First-principles data

Within B2GP-PLYP-D3(BJ)//ωB97X-D3(BJ), the reaction OsOF4(g) → OsF4(g) + O(g) (remark: not checked against measurements; a ground state's spin is unsure) is found to have a D_0 of 5.09 eV.
Within HSE06 hybrid DFT, a Sn substitutional complexed with a Ga substitutional (SnSi–GaSi) in Si (charge 0, spin 1/2, about C3v symmetry, nucleus: Si with 4 Si at 2.35 to 2.36 Å, 7.74 Å from the atom with the most spin, mean of 3 alike) (remark: probably depends on the cell's size; the isotropic part lacks core polarization) is found to have a ²⁹Si A-tensor principal component of least magnitude of -1.13 MHz, a ²⁹Si principal hyperfine coupling constant (intermediate in magnitude) of -1.37 MHz and a largest-magnitude principal value of the ²⁹Si hyperfine tensor of -6.56 MHz.
Within ωB97M-V/C-PCM//B3LYP-D4, F⁻-induced Si–Si bond scission in the silicon model cluster SiH2(OH)–Si(SiH3)3 in water (3 further explicit waters, etchant at 1 mol/L, associative path) (remark: this method missed its lab check; the change with temperature is unreliable; B3LYP-D4 and ωB97M-V disagree, so the saddle may be misplaced) is found to have a log₁₀(k_TST/s⁻¹) per bond (80 °C, [etchant] = 1 M) of 4.3.
Within RPBE//rev-vdW-DF2, CH3* on Ni(111) (0.85 nm² cell) (remark: not checked against measurements) is found to have a mean adsorption energy per adsorbate at 9.4 per nm² (negative values mean binding) of -1.08 eV and a mean adsorption energy per adsorbate at 10.6 per nm² (negative values mean binding) of -0.87 eV.
Within HSE06 hybrid DFT, a Cl substitutional (ClC) in diamond (C) (charge -1, spin 1, about C2v symmetry, nucleus: C with 4 C at 1.53 to 1.56 Å, 2.56 Å from the atom with the most spin, mean of 4 alike) is found to have an isotropic HFCC for ¹³C of 8.67 MHz, a dipolar ¹³C hyperfine coupling constant T (A∥ = a_iso + 2T) of 0.69 MHz, a Voronoi atomic spin population ρ of 0.011 electrons, an atomic s spin population ρs (PAW sphere) of 0.002 electrons and a net p-electron spin within the atom's projector augmented-wave sphere of 0.005 electrons.
The reaction CH3* + H* → CH4(g) (recombinative desorption) at two neighbouring rebonded atoms at a step's foot (Ge-CH3 and Ge-H) on otherwise Cl-passivated Si(001)-2×1 surface with rebonded SB steps (4.73 nm² cell) was studied in transition-state theory on HSE06-D3(BJ)//r²SCAN+rVV10 (remark: r2SCAN+rVV10 missed its lab check on barriers; a state with two lone dangling bonds may have a lower, spin-polarized form), where its lg(k/s⁻¹) at 400 °C equals -4.8, its lg(k/s⁻¹) at 600 °C equals -0.7, its lg(k/s⁻¹) at 800 °C equals 1.9 and its lg(k/s⁻¹) at 1000 °C equals 3.7.
methanol adsorbed on clean RuAl(110) (coverage 1.00 per nm², intact) was studied in rev-vdW-DF2, where its d_min(O_ads-Ru_surf) equals 2.28 Å.
Within r2SCAN meta-GGA, the O-site F dopant in amorphous InGaZnO (In/Ga/Zn = 4/2/3) (at an O site originally bonded to Ga at 1.89 Å, Ga at 1.92 Å, In at 2.29 Å, In at 2.30 Å) (remark: a learned potential made the glass; not checked against measurements; one site in one model; in a larger cell the conduction band may take its electrons) is found to have a (+1/−1) thermodynamic transition level below the conduction band edge of -1.22 eV.
Within LDA on r²SCAN geometries, the single Shockley stacking fault (4,2) on (0001) in SiC (P63mc) (6H polytype, Zhdanov numbers counted towards the Si face, under 2% compressive biaxial strain in the plane) is found to have a −eΔφ across the fault, going toward the cation face (φ = electrostatic potential) of 0.000 eV.
Within r2SCAN meta-GGA, polar orthorhombic (Pca21) ZrO2 with Y on 6.25% of the cation sites and compensating vacancies on 1.56% of the O sites (clamped to the polar phase's (111) plane at 0% biaxial strain, in its own lowest orientation, one quasi-random Zr30Y2O63 cell) (remark: not checked against measurements) is found to have a total energy difference with respect to the Pca2_1 ferroelectric film of 0.0 meV per formula unit.
A C atom (in CH3O; bonded to 3 H and O) of reacted SiMe3(OMe) (split into C3H9Si (on O) and CH3O (on Mo)) on Mo(110), with half a layer of O in threefold hollows (2×1) (coverage 0.89 per nm²) was studied in RPBE ΔSCF on r²SCAN+rVV10 geometries (remark: its lab check passed, but had no case like this; other products may be lower), where its C 1s binding energy (referenced to the Fermi level, calibrated to one measured line) equals 286.14 eV.
the gas-phase reaction PEt3 + HF → PEt2F + C2H6 was studied in ωB97M-V//PBE0-D3(BJ), where its reaction enthalpy at 298 K equals -65.4 kJ mol⁻¹, its Gibbs free energy change of the reaction at 298 K and 1 bar equals -70 kJ mol⁻¹, its Gibbs free energy change of the reaction at 500 K and 1 bar equals -74 kJ mol⁻¹ and its Gibbs free energy change of the reaction at 700 K and 1 bar equals -77 kJ mol⁻¹.
Within harmonic transition-state theory on optB88-vdW//rev-vdW-DF2, HCOOH* → CHOH* + O* on Ru(0001) (remark: the same calculation in rev-vdW-DF2 missed its lab check on barriers) is found to have a base-10 logarithm of the forward reaction rate constant in s⁻¹ at 200 °C of 5.6, a base-10 logarithm of the forward reaction rate constant in s⁻¹ at 300 °C of 6.7, a base-10 logarithm of the forward reaction rate constant in s⁻¹ at 400 °C of 7.5, a log10 kb (s⁻¹ per site, unit coverages) at 300 °C of 2.6 and a log10 of the probability of reaction per surface impingement from the gas at 300 °C of -2.5.
Within r²SCAN ΔSCF on r²SCAN+rVV10 geometries, a C atom (bonded to 2 H and 2 C; one of 2 alike) of intact adsorbed butanal on hydroxylated monoclinic HfO2(-111) surface (2.3 terminal OH/nm², 2.3 bridging OH/nm²) (coverage 0.76 per nm²) (remark: not checked against measurements; a bond of the surface opens) is found to have a core-level C 1s binding-energy shift (relative to C bonded to 2 H and 2 C in gaseous butanal, 1.52 and 1.52 Å from its heavy neighbours) of -1.18 eV, an initial-state part of the C 1s shift (relative to C bonded to 2 H and 2 C in gaseous butanal, 1.52 and 1.52 Å from its heavy neighbours) of -0.11 eV and a final-state (screening) part of the C 1s shift (relative to C bonded to 2 H and 2 C in gaseous butanal, 1.52 and 1.52 Å from its heavy neighbours) of -1.07 eV.
An O atom (bonded to 1 In and 2 Ga; 3.85 Å from the defect) at interstitial H (charge -1; as H on metal; nearest metals In at 1.7 Å, Zn at 3.0 Å, Ga at 3.2 Å, Zn at 3.4 Å and Zn at 3.5 Å) in amorphous InGaZnO4 cooled from the melt at 270 K/ps was studied in HSE06 on r²SCAN geometries (remark: such values missed their lab check; a learned potential made the glass; usually not the lowest form at this charge), where its ¹⁷O quadrupole coupling C_Q (eQV_zz/h) equals 5.63 MHz.
lone Sc atom on a substrate-free pristine hexagonal bilayer SiO2 membrane was studied in rev-vdW-DF2 on r²SCAN+rVV10 geometries (remark: not checked against measurements; assumes that the spin changes freely), where its energy barrier for passing through the monolayer from the landing site equals 1.34 eV.
Within HSE06 (partly with r²SCAN force constants) + T-matrix and Boltzmann transport, Co substituting for Al (CoAl) in B3 AlP (charge -1, 3 unpaired electrons, no free-carrier scattering, 1e20 defects/cm³) (remark: the same calculation in r2SCAN missed its lab check on dopants that give free carriers; leaves out scattering by the defect's spin or reorientation) is found to have a lattice thermal conductivity at 300 K with defect scattering from the mass difference only of 72.6 W/(m K).
Within DD-RSH-CAM, an interstitial Ta atom (Ta_i) in CuAu-ordered GaAlAs2 (P-4m2) (an ordered alloy) (remark: a lower state may be missing; this method missed its lab check) is found to have a highest thermodynamically stable charge state of 2 e and a minimum stable charge state of -1 e.
An O atom (bonded to 1 In and 2 Ga at 1.82 to 2.19 Å) in amorphous indium-gallium oxide (1:1 In:Ga) (defect-free, quenched sample 1) was studied in r²SCAN with semicore states (remark: such values missed their lab check; a learned potential made the glass), where its ¹⁷O quadrupole coupling C_Q (eQV_zz/h) equals 6.80 MHz.
Within r²SCAN+rVV10, an N DB with two Si back bonds near the Si3N4/Al0.25Ga0.75N interfaces on the polar faces (3.3 Å into the amorphous Si3N4 from interface 2, the N face, (000-1), of Al0.25Ga0.75N against Si3N4, total charge 0, reaction: N• + H2 → N-H + H) (remark: one path at one site in one model; the released atom ends up bonded, not free; more than one step, with one saddle converged; the reactants have a lower arrangement; not checked against measurements) is found to have a ΔE‡ (forward) of 0.39 eV.
Within harmonic transition-state theory on RPBE//rev-vdW-DF2, the reaction cyclo[CH(SiCl2)CHCHCHCH]* → (Cp)* + SiCl2* on Sc/Si-terminated ScSi(010) (axes c < a < b) (remark: the program warned about an electronic state; the saddle is mainly another motion than the bond's breaking; further bonds break past the saddle) is found to have a base-10 logarithm of the forward reaction rate constant in s⁻¹ at 200 °C of 7.9, a base-10 logarithm of the forward reaction rate constant in s⁻¹ at 300 °C of 8.7 and a base-10 logarithm of the forward reaction rate constant in s⁻¹ at 400 °C of 9.2.
Within PBEsol on HSE06 geometries, an interstitial Cu atom complexed with C substituting for Si (Cu_i–C_Si) in quartz (SiO2) (P3221) (charge +2, spin 1/2, about C1 symmetry, nucleus: O with 2 Si at 1.63 to 1.65 Å, 2.41 Å from the atom with the most spin) is found to have a Fermi contact hyperfine coupling a_iso of ¹⁷O of -16.1 MHz, an axial component of the ¹⁷O hyperfine tensor, (A∥ − A_iso)/2 of -6.95 MHz, a CQ(¹⁷O) of -4.36 MHz and a Voronoi atomic spin population ρ of 0.040 electrons.
The etch step *AlCl + *Cl → AlCl2(g) (the Al is an adatom, and takes Cl from the terrace) on Cl-covered NiAl(110) (1.1 Cl/nm² on the terrace) (0.92 nm² cell) was studied in transition-state theory on r²SCAN+rVV10 (remark: not checked against measurements; a higher saddle may lie on the way; the products lie above the transition state), where its log10[k(25 °C)/s⁻¹] for crossing the barrier equals 10.4, its log10[k(250 °C)/s⁻¹] for crossing the barrier equals 11.3 and its log10[k(600 °C)/s⁻¹] for crossing the barrier equals 11.8.
Within r²SCAN+rVV10, wurtzite AlN with Sb on 16.7% of the cation sites (stress-free, one quasi-random Al40Sb8N48 cell) (remark: this method missed its lab check) is found to have an ε∞,⊥ of 6.14 and an ε∞,∥ of 7.01.
Within RPBE//rev-vdW-DF2, Cp/Al-terminated Al3Ti(110) (1.4 nm² cell) (remark: not checked against measurements; the surface itself rearranges; a forced packing, past saturation) is found to have an E_f per adsorbate at 6.4 nm⁻² (average, referenced to CH4(g) and H2(g)) of 8.40 eV.
the reaction GaCl(NH3)(g) → Ga(NH3)(g) + Cl(g) was studied in ωB97M-V//ωB97X-D3(BJ) (remark: not checked against measurements), where its D_0 equals 4.81 eV.
(dimethylamino)trimethylsilane adsorbed on tungsten (110) surface with an ordered (2×1) oxygen adlayer in three-fold hollows at half-monolayer coverage (1.13 nm² cell) was studied in optB88-vdW//r²SCAN+rVV10 (remark: not checked against measurements), where its adsorption energy of the intact molecule, negative when bound equals -0.89 eV.
Within RPBE-D3//r²SCAN+rVV10, Cl2/fluorinated α-Al2O3(0001) (15.3 bridging F nm⁻²) (coverage 0.73 per nm², intact) (remark: not checked against measurements) is found to have an adsorption energy E_ads (negative = exothermic) of -0.18 eV.
Within r2SCAN meta-GGA, a Ga atom (with a share of the trapped electrons; neighbours O at 1.87, 1.89 and 2.08 Å; nearest metal Ga at 2.52 Å; 1.71 Å from the defect) at an O vacancy (charge 0; the missing O was bonded to 3 Ga; nearest metals Ga at 1.6 Å, Ga at 1.7 Å, Ga at 2.4 Å, Ga at 2.8 Å and Ga at 3.2 Å) in a-InGaZnO (In:Ga:Zn = 1:4:1) (remark: not checked against measurements; a learned potential made the glass; with the core hole its sign may differ) is found to have an initial-state contribution to the Ga 1s binding energy shift from the average over Ga atoms in the defect-free film of 0.28 eV and a change in the atom's initial-state Ga 1s binding energy on introducing the defect of 0.04 eV.
an R-stacked bilayer of trigonal prismatic WSe2 with the top-layer anions directly above the bottom-layer metal atoms (sites lettered from the bottom, anions in capitals) was studied in HSE06 on r²SCAN+rVV10 geometries (remark: not checked against measurements), where its VBM at Γ relative to the vacuum level above equals -5.433 eV, its proportion of the valence-band-edge state localised in layer 1 from the bottom equals 47 %, its proportion of the valence-band-edge state localised in layer 2 from the bottom equals 53 %, its K-valley conduction band edge Ec relative to the vacuum level on the upper side equals -3.505 eV, its CBM weight on layer 1 from the bottom equals 100 % and its CBM weight on layer 2 from the bottom equals 0.00 %.
the reaction Cu(dmap)2* + H* → Cu(dmap)* + Hdmap* on Cu(111) (Hdmap: 1-dimethylamino-2-propanol, dmap: 1-dimethylamino-2-propoxide) was studied in RPBE//rev-vdW-DF2 (remark: this method puts whole depositions too far uphill), where its ΔEr (each adsorbed species calculated separately) equals -0.28 eV.
the Si(NHSiH3)2(NH2)-NH2 + H3O⁺ acid hydrolysis reaction in water (Si–N cleavage, silicon nitride cluster model) (3 further explicit waters, etchant at 1 mol/L, associative path) was studied in LC-ωPBE-D3(BJ)/SMD//B3LYP-D4 (remark: this method missed its lab check; the vibrations don't confirm a saddle; ωB97M-V's Si-N barriers are far below those from measured etch rates), where its free energy of activation ΔG_act (25 °C, max. rise from reactants or any prior minimum) equals 25.3 kJ mol⁻¹ and its log₁₀(k_TST/s⁻¹) per bond (25 °C, [etchant] = 1 M) equals 8.4.